With r2SCAN, we obtain for Mg5 Se3 Te4 Zn2 (R3m) a computed direct band gap of 1.967 eV.

With DD-r2SCANH, we obtain for Mo2 Se6 W1 (P-6m2) (+3% biaxial strain in the (0001) plane) a computed direct band gap of 1.551 eV.